Computed values

Compound	Symmetry	Case	Functional	Remark	Result
cubic dysprosium oxide	-	La on the Dy site (LaDy), substitutional 8a site bonded to 6 O, mean bond length at the site 2.28 Å, chemical-potential limit that minimises the formation energy, μ_La − μ_La(elemental) = -7.53 eV, μ_Dy − μ_Dy(elemental) = -7.83 eV	r²SCAN with HSE06 band edges	the guest's 4f shell is frozen; not checked against measurements	formation energy at the VBM for charge state 0 0.34 eV; formation energy at the VBM for charge state -1 5.66 eV; defect formation energy at mid-gap 0.34 eV
baddeleyite (zirconia)	-	Na on the Zr site (NaZr), under the most favourable growth conditions for the dopant, Δμ_Na = -2.26 eV and Δμ_Zr = -9.04 eV relative to the elemental phases	r²SCAN with HSE06 band edges	an unsure finite-size correction; not checked against measurements	formation energy at the VBM for charge state -3 8.92 eV; defect formation energy at mid-gap 1.11 eV
HZO	P21	interstitial H atom (H_i), ordered phase of the alloy, optimal growth conditions for incorporation, H chemical potential -0.71 eV relative to its elemental reference	r²SCAN with HSE06 band edges	a lower state may be missing; not checked against measurements	formation energy at the VBM for charge state +1 -1.90 eV; formation energy at the VBM for charge state -1 5.92 eV; defect formation energy at mid-gap 0.96 eV
indium nitride	-	Si on the In site (SiIn), growth conditions Δμ_Si = -2.71 eV and Δμ_In = 0 eV, measured from the elemental solids or gases	r²SCAN with HSE06 band edges	an unsure finite-size correction; not checked against measurements	formation energy at the VBM for charge state +1 -1.03 eV; defect formation energy at mid-gap -0.69 eV
hexagonal cadmium selenide	-	B on the Cd site (BCd), under the most favourable growth conditions for the dopant, Δμ_B = -0.15 eV and Δμ_Cd = -1.13 eV relative to the elemental phases	r²SCAN+rVV10 with HSE06 band edges	not checked against measurements	formation energy at the VBM for charge state +1 0.36 eV; defect formation energy at mid-gap 1.16 eV
zinc-blende InP	F-43m	Pt on In's site, in the growth that favours it most, with chemical potentials relative to the elements of -1.37 eV for Pt and -0.2 eV for In	r²SCAN+rVV10 with HSE06 band edges	the defect may not keep this charge in a larger cell; not checked against measurements	formation energy at the VBM for charge state -3 7.21 eV
3C-silicon carbide	-	Sn on the C site (SnC), under the most favourable growth conditions for the dopant, Δμ_Sn = 0 eV and Δμ_C = -0.59 eV relative to the elemental phases	r²SCAN with HSE06 band edges	not converged with the cell's size; an unsure finite-size correction; not checked against measurements	formation energy at the VBM for charge state +3 5.73 eV
rhombohedral germanium telluride	-	Pt on the Ge site (PtGe), under the most favourable growth conditions for the dopant, Δμ_Pt = -1.45 eV and Δμ_Ge = -0.08 eV relative to the elemental phases	r²SCAN+rVV10 with HSE06 band edges	not checked against measurements	formation energy at the VBM for charge state 0 2.18 eV; formation energy at the VBM for charge state -2 2.31 eV; formation energy at the VBM for charge state -4 3.80 eV
indium gallium zinc oxide	R3m	P on the O site (PO), substitutional 3a site bonded to 3 Ga, mean bond length at the site 1.91 Å, chemical-potential limit that minimises the formation energy, μ_P − μ_P(elemental) = -1.35 eV, μ_O − μ_O(elemental) = -3.07 eV	r²SCAN with HSE06 band edges	a lower state may be missing; an unsure finite-size correction; not checked against measurements	formation energy at the VBM for charge state +5 -5.99 eV; formation energy at the VBM for charge state +3 -2.47 eV
hexagonal lanthanum oxide	P-3m1	Si on the O site (SiO), at the 2d position with 4 lanthanum and 3 oxygen neighbors averaging 2.60 Å away, optimal growth conditions for this defect, with silicon and oxygen chemical potentials of -0.56 and -5.42 eV referenced to the pure elements	r²SCAN with HSE06 band edges	not checked against measurements	formation energy at the VBM for charge state +4 -10.63 eV; formation energy at the VBM for charge state +3 -6.43 eV; formation energy at the VBM for charge state +2 -3.05 eV; formation energy at the VBM for charge state +1 1.04 eV; formation energy at the VBM for charge state 0 4.33 eV; formation energy at the VBM for charge state -1 8.65 eV
YAl3N4	Cm	interstitial Ru atom (Ru_i), ordered phase of the alloy, optimal growth conditions for incorporation, Ru chemical potential 0 eV relative to its elemental reference	r²SCAN with HSE06 band edges	a lower state may be missing; an unsure finite-size correction; the guest may have taken a host atom's site; not checked against measurements	formation energy at the VBM for charge state +4 -2.61 eV
magnesium oxide	-	Au on the Mg site (AuMg), under the most favourable growth conditions for the dopant, Δμ_Au = 0 eV and Δμ_Mg = -4.85 eV relative to the elemental phases	r²SCAN with HSE06 band edges	an unsure finite-size correction; not checked against measurements	formation energy at the VBM for charge state +3 -1.31 eV; formation energy at the VBM for charge state -3 20.61 eV
cassiterite (tin dioxide)	-	Ti on the Sn site (TiSn), under the most favourable growth conditions for the dopant, Δμ_Ti = -4.39 eV and Δμ_Sn = 0 eV relative to the elemental phases	r²SCAN with HSE06 band edges	not checked against measurements	formation energy at the VBM for charge state +2 0.20 eV; formation energy at the VBM for charge state 0 0.38 eV; defect formation energy at mid-gap 0.38 eV
sinoite (disilicon dinitride oxide)	-	Ir on the Si site (IrSi), each chemical potential set to the energy per atom of the pure element	DFT-HSE06	a hybrid suits this metal reservoir poorly; not checked against measurements	formation energy at the VBM for charge state -3 21.08 eV; formation energy at the VBM for charge state -4 27.05 eV
anatase titanium dioxide	-	Sb on the Ti site (SbTi), under the most favourable growth conditions for the dopant, Δμ_Sb = -0.57 eV and Δμ_Ti = -6.08 eV relative to the elemental phases	r²SCAN with HSE06 band edges + a hydrogenic model with r²SCAN's band mass	not checked against measurements	formation energy at the VBM for charge state 0 0.96 eV
InAl7N8	Cm	Bi on In's site, an ordered alloy, with chemical potentials relative to the elements of -0.17 eV for Bi and 0 eV for In	r²SCAN with HSE06 band edges	not checked against measurements	formation energy at the VBM for charge state +2 -0.28 eV; formation energy at the VBM for charge state +1 1.60 eV; formation energy at the VBM for charge state 0 4.33 eV; formation energy at the VBM for charge state -1 9.05 eV; formation energy at the VBM for charge state -2 14.05 eV; defect formation energy at mid-gap 3.87 eV
alpha-quartz silica	-	Ag on the Si site (AgSi), under the most favourable growth conditions for the dopant, Δμ_Ag = 0 eV and Δμ_Si = -6.86 eV relative to the elemental phases	r²SCAN with HSE06 band edges	not converged with the cell's size; not checked against measurements	formation energy at the VBM for charge state +2 3.77 eV; formation energy at the VBM for charge state +1 5.20 eV; formation energy at the VBM for charge state 0 6.09 eV; formation energy at the VBM for charge state -1 8.80 eV; defect formation energy at mid-gap 4.90 eV
2H-molybdenum disulfide	-	interstitial W atom (W_i), at the chemical-potential limit giving the lowest formation energy, Δμ(W) = 0 eV (elemental reference)	r²SCAN+rVV10 with HSE06 band edges	a lower state may be missing; not checked against measurements	formation energy at the VBM for charge state +3 3.19 eV; formation energy at the VBM for charge state +2 3.54 eV; formation energy at the VBM for charge state +1 4.22 eV; formation energy at the VBM for charge state 0 5.25 eV; formation energy at the VBM for charge state -1 6.34 eV; formation energy at the VBM for charge state -2 7.68 eV
alpha-alumina	R-3c	interstitial P atom (P_i), each chemical potential set to the energy per atom of the pure element	DFT-HSE06	a lower state may be missing; not converged with the cell's size; not checked against measurements	formation energy at the VBM for charge state -3 29.53 eV
B-Ta2O5	C2/c	Rh on Ta's site, in the growth that favours it most, with chemical potentials relative to the elements of -0.72 eV for Rh and -8.07 eV for Ta	r²SCAN with HSE06 band edges	not checked against measurements	formation energy at the VBM for charge state -3 10.48 eV; defect formation energy at mid-gap 1.42 eV
tetragonal barium titanate	-	interstitial Mo atom (Mo_i), each chemical potential set to the energy per atom of the pure element	DFT-HSE06	the perfect host is probably unstable at 0 K; a lower state may be missing; a hybrid suits this metal reservoir poorly; not checked against measurements	formation energy at the VBM for charge state +1 3.19 eV; formation energy at the VBM for charge state 0 6.46 eV
germanium	-	substitutional O (OGe), each chemical potential set to the energy per atom of the pure element	DFT-HSE06	an unsure finite-size correction; not converged with the cell's size; not checked against measurements	formation energy at the VBM for charge state -2 1.61 eV
silicon	-	substitutional Pt (PtSi), under the most favourable growth conditions for the dopant, Δμ_Pt = -1.38 eV and Δμ_Si = 0 eV relative to the elemental phases	r²SCAN with HSE06 band edges	not checked against measurements	formation energy at the VBM for charge state +2 1.27 eV; formation energy at the VBM for charge state +1 1.30 eV; formation energy at the VBM for charge state -1 2.73 eV; formation energy at the VBM for charge state -2 4.15 eV
boron carbide	Cm	interstitial Cl atom (Cl_i), at the chemical-potential limit giving the lowest formation energy, Δμ(Cl) = -1.44 eV (elemental reference)	r²SCAN with HSE06 band edges	a lower state may be missing; not checked against measurements	formation energy at the VBM for charge state -2 15.67 eV; formation energy at the VBM for charge state -3 18.80 eV